| crystal | symmetry | system | functional | remark | result | experiment |
|---|---|---|---|---|---|---|
| Al₂CS | P4̄m2, tetragonal | - | rVV10 | - | hole mass (harmonic mean over directions) 0.470 m_e | - |
| Hf₃Zr₂SSe₉ | P3m1, trigonal | - | rev-vdW-DF2 | doubtful: the gap is so narrow that the bands may be inverted | hole mass (harmonic mean over directions) 0.249 m_e | - |
| tetragonal magnesium orthotitanate | - | - | DFT (PBEsol) | doubtful | hole mass (harmonic mean over directions) 1.770 m_e | - |
| AlNbO4 | P2/c | - | TPSS | doubtful | hole mass (harmonic mean over directions) 2.005 m_e | - |
| BiAs3Se6 | P21/m | - | r2SCAN meta-GGA | - | hole mass (harmonic mean over directions) 0.623 m_e | - |
| LiNiO₆I | P312, trigonal | - | DFT (PBEsol) | doubtful | hole mass (harmonic mean over directions) 2.889 m_e | - |
| 15R-silicon carbide | - | - | DFT-LDA | - | hole mass (harmonic mean over directions) 0.635 m_e | SiC (4H, P63mc): hole mass 1 m_e (300 K) |
| Li₇NbO₆ | R3, rhombohedral | +1% biaxial strain in the (11-20) plane | DFT (PBEsol) | - | hole mass (harmonic mean over directions) 1.222 m_e; energy relative to the unstrained cell 0.795 meV/atom; mean in-plane stress, positive in tension 1.800 GPa | - |
| W3MoSe6Te2 | Pmm2 | - | r²SCAN+D3(BJ) | doubtful | hole mass (harmonic mean over directions) 0.601 m_e | - |
| Fr₂NiF₆ | Fm3̄m, cubic | +1.5% biaxial strain in the (001) plane, other dimensions held | BEEF-vdW | - | hole mass (harmonic mean over directions) 4.355 m_e | - |
| CdSiCl6 | R-3 | - | DFT (PBEsol) | doubtful | hole mass (harmonic mean over directions) 1.695 m_e | - |
| Ga₂Al₃BAs₆ | Cm, monoclinic | - | LAK | - | hole mass (harmonic mean over directions) 0.226 m_e | - |
| TlHF2 | R-3m | - | N12 | - | hole mass (harmonic mean over directions) 3.497 m_e; shear modulus (Hill average) 4.24 GPa; Young's modulus (Hill average) 11.94 GPa; elastic constant C11 27.31 GPa; elastic constant C12 15.68 GPa | - |
| LaCuSeSO₈ | P3m1, trigonal | - | r2SCAN meta-GGA | doubtful | hole mass (harmonic mean over directions) 3.904 m_e | - |
| Ca3STe2 | P-3m1 | - | AM05 | - | hole mass (harmonic mean over directions) 0.351 m_e; shear modulus (Hill average) 28.54 GPa; Young's modulus (Hill average) 70.44 GPa; elastic constant C11 78.72 GPa; elastic constant C12 24.11 GPa | - |
| K₂CdSnI₆ | R3, rhombohedral | +1% biaxial strain in the (0001) plane | MGGAC | - | hole mass (harmonic mean over directions) 0.843 m_e | - |